HSE06 gives Fr3Ag2F9 [P-3m1] a computed direct gap Eg^dir of 2.91 eV and a computed Eg^SOC of 2.89 eV.

r²SCAN+rVV10 predicts that Cs3Pu3SbSe8 [R-3m] has a bare plasma frequency ωpl of 0.26 eV, a √⟨v_F²⟩ of 0.34 ×10⁵ m/s, a ρλ of 339 ×10⁻¹⁶ Ω m², a lowest Drude plasma frequency of 0.05 eV, a plasma frequency along the direction where it is highest of 0.32 eV and a product of resistivity and electron mean free path along the most favourable axis of 238 ×10⁻¹⁶ Ω m².

r²SCAN+rVV10 predicts that Ba2AlBiSb [Pmmn, orthorhombic] has a bulk modulus B0 of 30 GPa.

r²SCAN predicts that TiRh4Ir [Cmmm, orthorhombic] has a CIELAB lightness L* of 86, an a* coordinate in CIELAB color space of 1, a color parameter b* of -1 and a CIE 1976 a,b chroma of 1.

r²SCAN gives Hf5Ru4Au [P4/mmm, tetragonal] a CIELAB lightness L* of 75, an a* coordinate in CIELAB color space of 0.00, a color parameter b* of 5 and a CIE 1976 a,b chroma of 5.

r²SCAN+rVV10 gives Tl2SrCdCl6 [R-3, rhombohedral] an electron DOS mass mde of 1.7 m_e, an effective density of states at the conduction band edge at 300 K of 5.7e+19 cm⁻³, a ΔE to next CB of 0.24 eV, a valence-band hole effective mass of 2.7 m_e, a valence band DOS mass of 2.4 m_e and a 300 K effective density of valence-band states NV of 9.5e+19 cm⁻³.

r²SCAN predicts that Ti3BTe [P21/m, monoclinic] has a mean interband ε″ (800–2500 nm) of 33.

r²SCAN predicts that Mg4IrPd2 [R-3m, rhombohedral] has a hyperbolic spectral bandwidth Δ(ħω) of 0.00 eV and a mean interband ε″ (800–2500 nm) of 38.

r²SCAN gives SrSn [Cmcm, orthorhombic] an Im ε_inter at ħω = 3 eV of 16 and an Im ε_inter at ħω = 5 eV of 5.6.

r²SCAN predicts that VFePt3 [C2/c, monoclinic] has an average Bader volume of V of 9.3 Å³, an average Bader volume of Fe of 10.3 Å³ and an average Bader volume of Pt of 17.4 Å³.

r²SCAN predicts that Ni6In2C [P4/mmm, tetragonal] has a reflectivity (450 nm) of 39 %, a reflectivity (550 nm) of 50 %, a reflectivity (633 nm) of 55 % and a reflectivity (650 nm) of 56 %.

r²SCAN predicts that K3VO4 (tripotassium orthovanadate) [I-42m, tetragonal] has a computed direct gap Eg^dir of 4.19 eV.

r²SCAN predicts that YAuAl4 [Cmcm] has a hyperbolic spectral bandwidth Δ(ħω) of 0.00 eV and a mean interband ε″ (800–2500 nm) of 48.

r²SCAN gives Ca3Ag4Ga4 [Immm, orthorhombic] a CIELAB lightness L* of 84, an a* coordinate in CIELAB color space of 2, a color parameter b* of 6 and a CIE 1976 a,b chroma of 6.

r²SCAN predicts that HfRhZn2 [Pmmn, orthorhombic] has an elastic constant C11 of 259 GPa, an elastic constant C12 of 111 GPa, an elastic constant C13 of 98.5 GPa, an elastic constant C22 of 222 GPa, an elastic constant C23 of 120 GPa and an elastic constant C33 of 197 GPa.

r²SCAN predicts that ScZrSi [P-62m] has a maximum spin moment within an atomic sphere of 0.40 μ_B.

r²SCAN gives Ba2Pd(OH)6 [P21/c] a NN O–H separation of 0.97 Å, a NN Pd–O separation of 2.03 Å and a NN Ba–O separation of 2.69 Å.

r²SCAN+U gives ZnNiCoO(PO4)2 [Pnma] an average QTAIM charge of Zn of 1.47 e, an average QTAIM charge of Ni of 1.45 e, an average QTAIM charge of Co of 1.80 e, an average QTAIM charge of P of 3.88 e and an average QTAIM charge of O of -1.39 e.

r²SCAN+rVV10 gives BiCdInCl6 [P-31c] a zz component of the In electric-field-gradient tensor in its principal axis system of -0.138 ×10²¹ V/m², an EFG asymmetry parameter η at the In site of 0.00, an In NQCC (absolute value) of 2.57 MHz, a highest ν_NQR(In) of 0.428 MHz, a zz component of the Cl electric-field-gradient tensor in its principal axis system of -8.78 ×10²¹ V/m² and an EFG asymmetry parameter η at the Cl site of 0.50.

r²SCAN predicts that Mg5Pt6Zn [Immm] has a Re(ε) at 633 nm of -11 and a dielectric loss factor ε″ at 633 nm wavelength of 15.

r²SCAN predicts that SrRhGa2 [Cmcm, orthorhombic] (remark: metallic, and in good metals electrons carry most of the heat) has a K/G of 2.09, a longitudinal wave speed cL of 3.97 km s⁻¹, a shear wave velocity of 2.15 km s⁻¹, an average sound velocity of 2.40 km s⁻¹, a characteristic Debye temperature Θ of 257 K and a minimum lattice thermal conductivity of 0.60 W/(m·K).

r²SCAN predicts that BaMnGa3 [Pm-3m] has a ΔHf of -0.4 eV/atom.

r²SCAN+rVV10 predicts that Ta4S9Cl8 [I4mm, tetragonal] has a computed electronic band gap of 1.4 eV.

r²SCAN predicts that PrAlGe [I41md, tetragonal] has a partial DOS of Pr 5d states at EF per eV and Pr atom of 0.10, a partial DOS of Al 3p states at EF per eV and Al atom of 0.027, a partial DOS of Ge 4s states at EF per eV and Ge atom of 0.004 and a partial DOS of Ge 4p states at EF per eV and Ge atom of 0.026.